DFT results

PBE+D3(BJ) predicts that a sheet of NbSSe [P-3m1] (1 layer) has a near-Fermi-level density of states (DOS, window half-width ≈ 0.2 eV) of 0.907 states/eV per atom.